First-principles data

clean TiN(100) surface, reaction [C5HF6O2]* + Mo(CO)6 → [C5HF6O2]Mo(CO)5* + CO at a full inhibitor layer of hexafluoroacetylacetone (enol) (bound by Hhfac → C5HO2F6* + ½ H2; 2.8 per nm²), less one molecule per cell,, 10 Pa gas pressure, 1.78 nm² cell by transition-state theory on optB88-vdW//r2SCAN+rVV10 (remark: not checked against measurements; from a constrained structure, not a true saddle; its electronic state is in doubt; the final products' energy is unknown; with estimated vibrations) -> log10 of the net rate per site in s⁻¹ at 150 °C, ignoring competing reactions -30.3, log10 of the net rate per site in s⁻¹ at 250 °C, ignoring competing reactions -24.9, log10 of the net rate per site in s⁻¹ at 350 °C, ignoring competing reactions -21.2
bare W(110) surface, reaction [C4H9S]* + SiH2(NEt2)2 → NEt2* + [C4H9S]SiH2(NEt2) (SiH2(NEt2)2 = bis(diethylamino)silane) at a full inhibitor layer of butanethiol (bound by BuSH → C4H9S* + ½ H2; 6.1 per nm²), 10 Pa gas pressure, 1.48 nm² cell by transition-state theory on optB88-vdW//r2SCAN+rVV10 (remark: not checked against measurements; from a constrained structure, not a true saddle; the final products' energy is unknown; with estimated vibrations) -> log10 of the net rate per site in s⁻¹ at 150 °C, ignoring competing reactions -111.0, log10 of the net rate per site in s⁻¹ at 250 °C, ignoring competing reactions -90.4, log10 of the net rate per site in s⁻¹ at 350 °C, ignoring competing reactions -76.4
non-crystalline HfO$_2$ with 6.7 surface OH groups per square nanometer, reaction C2H5S2* + H* → ethanedithiol at a full inhibitor layer of 1,2-ethanedithiol (bound by ethanedithiol + OH* → C2H5S2* + H2O; 3.3 per nm²), A = 1.19 nm² per cell by transition-state theory on ωB97M-V//r2SCAN+rVV10 (remark: r2SCAN+rVV10 missed its lab check on layers' densities and losses; one patch of a glass that a learned potential made; the loss may only thin the layer) -> log10 of the net rate per site in s⁻¹ at 150 °C, ignoring competing reactions -2.0, log10 of the net rate per site in s⁻¹ at 250 °C, ignoring competing reactions 1.9, log10 of the net rate per site in s⁻¹ at 350 °C, ignoring competing reactions 4.4, log10 of the net rate per site in s⁻¹ at 450 °C, ignoring competing reactions 6.3
non-crystalline SiO$_2$ with 4.1 surface OH groups per square nanometer, reaction [C8H17O3P]H* + HfCp(NMe2)3 → [C8H17O3P]Hf(C5H5)(NMe2)2* + HNMe2 (HfCp(NMe2)3 = (cyclopentadienyl)tris(dimethylamido)hafnium) at a full inhibitor layer of octylphosphonic acid (bound by OctPO3H2 + OH* → PC8H18O3* + H2O; 4.1 per nm²), 10 Pa gas pressure, 1.45 nm² cell by transition-state theory on rev-vdW-DF2//r2SCAN+rVV10 (remark: not checked against measurements; from a constrained structure, not a true saddle; one patch of a glass that a learned potential made; the final products' energy is unknown; the slab has a lower form; with estimated vibrations) -> log10 of the net rate per site in s⁻¹ at 150 °C, ignoring competing reactions -59.9, log10 of the net rate per site in s⁻¹ at 250 °C, ignoring competing reactions -49.4, log10 of the net rate per site in s⁻¹ at 350 °C, ignoring competing reactions -42.3
amorphous Al2O3 with 7.2 OH per nm², reaction O-[C10H23Si]* + MoO2Cl2 → O-MoOCl2(O[C10H23Si])* at a full inhibitor layer of (dimethylamino)dimethyl(octyl)silane (bound by SiMe2(nOct)(NMe2) + H* → SiC10H23* + C2H7N; 2.7 per nm²), 1.11 nm² cell, gas at 10 Pa by transition-state theory on optB88-vdW//r2SCAN+rVV10 (remark: not checked against measurements; an unconfirmed saddle; one patch of a glass that a learned potential made; the product can fall back, so it assumes a further step that takes 1 s; the slab has a lower form; with estimated vibrations) -> log10 of the net rate per site in s⁻¹ at 250 °C, ignoring competing reactions -8.6, log10 of the net rate per site in s⁻¹ at 400 °C, ignoring competing reactions -8.7, log10 of the net rate per site in s⁻¹ at 550 °C, ignoring competing reactions -9.8
amorphous MoO3 with 4.1 OH per nm² (a model of molybdenum's native oxide), carrying the product of Ru(cymene)(chd) → Ru(cymene)* + chd, reaction Ru(cymene)* + H2 → Ru(H2)* + cymene, 10 Pa gas pressure, 1.46 nm² cell by transition-state theory on HSE06-D3(BJ)//r2SCAN+rVV10 (remark: not checked against measurements; a lower path may exist; a structure isn't fully relaxed; from a constrained structure, not a true saddle; includes a rearrangement of the surface; its electronic state is in doubt; one patch of a glass that a learned potential made; the precursor's own reaction is doubtful; with estimated vibrations) -> log10 of the net rate per site in s⁻¹ at 150 °C, ignoring competing reactions -4.9, log10 of the net rate per site in s⁻¹ at 250 °C, ignoring competing reactions -3.2, log10 of the net rate per site in s⁻¹ at 350 °C, ignoring competing reactions -2.0, log10 of the net rate per site in s⁻¹ at 450 °C, ignoring competing reactions -1.2
bare Cu(111), reaction Hf(NMe2)4 → C8H23HfN4* + H* (by C-H scission; Hf(NMe2)4 = tetrakis(dimethylamido)hafnium) at a full inhibitor layer of octylphosphonic acid (bound by OctPO3H2 → PC8H18O3* + ½ H2; 5.4 per nm²), 1.48 nm² cell, gas at 10 Pa by transition-state theory on r2SCAN+rVV10 (remark: not checked against measurements; a structure isn't fully relaxed; a surface atom is drawn up, over an unknown barrier; from a constrained structure, not a true saddle; its electronic state is in doubt; the final products' energy is unknown; the inhibitors move aside, over an unknown barrier; with estimated vibrations) -> log10 of the net rate per site in s⁻¹ at 150 °C, ignoring competing reactions -65.8, log10 of the net rate per site in s⁻¹ at 250 °C, ignoring competing reactions -54.3, log10 of the net rate per site in s⁻¹ at 350 °C, ignoring competing reactions -46.4
bare Ru(0001), reaction HfCp2Me2 → C12H15Hf* + H* (by C-H scission; HfCp2Me2 = bis(cyclopentadienyl)dimethylhafnium) at a full inhibitor layer of aniline (bound by aniline → C6H6N* + ½ H2; 1.9 per nm²), 1.57 nm² cell, gas at 10 Pa by transition-state theory on optB88-vdW//r2SCAN+rVV10 (remark: not checked against measurements; assumes that the H is carried off; with estimated vibrations) -> log10 of the net rate per site in s⁻¹ at 150 °C, ignoring competing reactions 3.1, log10 of the net rate per site in s⁻¹ at 250 °C, ignoring competing reactions 1.9, log10 of the net rate per site in s⁻¹ at 350 °C, ignoring competing reactions 1.0